Simulation summary

## freestanding HfO$_2$ membrane with (001) faces and 6 cation layers, derived from the tetragonal P42/nmc polymorph, indexed on a 3.6 × 3.6 × 5.2 Å cell, with 2 × (O replaced by NH) on each face per 25 Å² cell
LDA on r²SCAN+rVV10 geometries results
remark: not checked against measurements
polymorph energy of the bulk from which the slab was cut, measured from the monoclinic (P21/c) bulk: 114.6 meV per cation

## freestanding (010)-oriented nonpolar Pbcn ZrO$_2$ thin film with a thickness of 4 cation layers, indexed on a 5.0 × 5.6 × 5.2 Å cell, bare
PBEsol on r²SCAN+rVV10 geometries results
remark: not checked against measurements
polymorph energy of the bulk from which the slab was cut, measured from the monoclinic (P21/c) bulk: 159.5 meV per cation

## free-standing (011) slab of polar orthorhombic (Pca21) Hf$_{0.5}$Zr$_{0.5}$O$_2$ with 8 cation layers, polar axis c, Hf and Zr in alternate planes, with 1 × (O replaced by 2 F) on each face per 37 Å² cell, faces named by its polarization as cut
one-shot HSE06 on r²SCAN+rVV10 orbitals and geometries results
remark: not checked against measurements
polymorph energy of the bulk from which the slab was cut, measured from the monoclinic (P21/c) bulk: 66.1 meV per cation